First-principles data

Calculations on the (101) surface of SrRh2Sn2 (I4/mmm) (12.3 Å film) with PBEsol yield a surface energy of 1.3 J m-2.